[PBEsol] BaFe2Si2(101) slab (I4/mmm, tetragonal), 11.4 Å slab: density of electronic states g(E) within roughly 0.2 eV on either side of the Fermi level = 0.749 states/eV per atom, spin polarisation of the electronic states near the Fermi level = -31.32 %, max. atomic spin moment ms = 1.348 Bohr magnetons
[MS2] In2AlP3 (C222, orthorhombic), neutral Al_i, 24-atom simulation cell, with respect to the elemental phases (remark: doubtful: it includes the strain energy of another functional's geometry): E_form = 3.71 eV
[PBEsol] Y2IrIn (P4/mmm), (110) surface, 7.3 Å film: surface formation energy = 1.18 J/m²
[TM] Y5Hf3N8 (R-3m, rhombohedral): density of electronic states g(E) within roughly 0.4 eV on either side of the Fermi level = 0.192 states/eV per atom
[PET-OMat-S (machine-learned potential)] Ru4Ni (Immm): E_f = 0.12 eV per atom
[HSE06] LaRh2ZnSi (P4/nmm, tetragonal), neutral v_Si, 30-atom simulation cell, with respect to the elemental phases (remark: doubtful: it includes the strain energy of another functional's geometry): E_form = 3.62 eV
[PBEsol] In3GaTe4 (R-3m), (11-20) surface, 10.7 Å film: density of electronic states g(E) within roughly 0.2 eV on either side of the Fermi level = 0.214 states/eV per atom
[HSE06] Bi3InTe6(110) slab (Cmc21, orthorhombic), 9.6 Å slab: electron affinity χ = 4.36 eV
[BEEF-vdW] Cu2ZnSiS4 (Pmn21), Fe substituting for Cu, 1 in 8: net spin magnetisation per cell = 2.999 Bohr magnetons, max. atomic spin moment ms = 2.594 Bohr magnetons
[r2SCAN] Zr5Ga3 (I4/mcm), (101) surface, 7.2 Å film: WF = 3.69 eV
[HSE06] Ta3TiC4 (R-3m), (11-20) surface, 4.7 Å film: WF = 4.05 eV
[EAM (force field)] Co4Pt3Ni (Immm): Hill shear modulus = 57.43 GPa, polycrystalline Young's modulus (Hill) = 157.8 GPa, isotropic Poisson ratio (VRH) = 0.374, polycrystalline longitudinal sound velocity = 4.389 km s⁻¹, S-wave velocity of the polycrystalline material = 1.967 km s⁻¹, ΘD (elastic) = 286.2 K